Computed values

According to r2SCAN+rVV10, Li2BaGe (space group Pmmn) has a net moment of 0.0 μB/atom.